Crystal; Case; Theory; Remark; Isotropic ³¹P hyperfine coupling a [MHz]; Axial ³¹P hyperfine coupling b (A∥ = a + 2b) [MHz]
3C-gallium phosphide; Cd–Zn complex (Cd_{Ga}–Zn_{Ga}), charge -1, spin 1/2, about Cs symmetry, nucleus: P with 4 Ga at 2.35 to 2.37 Å, 3.73 Å from the atom with the most spin, mean of 2 alike; PBEsol on HSE06 geometries; "the isotropic part lacks core polarization; in a test radical the isotropic part was over 25% off the all-electron value"; 10.4; 9.91